DFT results

## KCu4Au4 intermetallic (Cmmm)
r2SCAN+rVV10 results
magnetic moment: 0.00 μB/atom

## rubidium zirconium oxide RbZr6O12 (R-3)
r2SCAN results
enthalpy of formation: -3.40 eV atom⁻¹

## tantalum molybdenum oxide Ta2Mo2O11 (C2/m)
HSE06 results
computed band gap: 2.57 eV

## cadmium zinc hafnium nitride CdZnHf4N3 (P6_3mc)
r2SCAN results
enthalpy of formation: -1.23 eV atom⁻¹

## PbGeO4 (I41/a)
r2SCAN results
volumetric mass density: 8.42 g/cm^3
energy above the convex hull of competing phases: 79 meV/atom
atomization energy per atom: 4.34 eV atom⁻¹

## GaGeSe(0001) surface (R-3m)
r2SCAN results
surface formation energy: 0.03 J/m2

## Mn15Ge5C4 (P4/m)
r2SCAN results
volumetric mass density: 6.46 g/cm^3
energy above the convex hull of competing phases: 45 meV/atom
atomization energy per atom: 4.20 eV atom⁻¹
DOS at the Fermi level: 0.42 per eV per atom

## Ta41Sb8Se8 (P4/mmm)
r2SCAN results
volumetric mass density: 12.55 g/cm^3
energy above the convex hull of competing phases: 75 meV/atom
atomization energy per atom: 6.68 eV atom⁻¹
DOS at the Fermi level: 0.52 per eV per atom

## thallium osmium oxide TlOsO4 (I4_1/a)
r2SCAN results
volume per atom: 18.1 A^3/atom

## GdHg3Cd12PS15 (R3m)
r2SCAN+rVV10 results
volumetric mass density: 5.34 g/cm^3
energy above the convex hull of competing phases: 96 meV/atom
atomization energy per atom: 2.95 eV atom⁻¹

## chromium manganese carbide Cr2MnC2 (Pnma)
r2SCAN results
largest local moment: 2.17 Bohr magnetons
saturation magnetisation μ_0M_s: 0.00 T
absolute spin polarisation at the Fermi level: 0.00 %

## titanium vanadium carbide Ti3VC4 (Cmmm)
r2SCAN results
enthalpy of formation: -0.87 eV atom⁻¹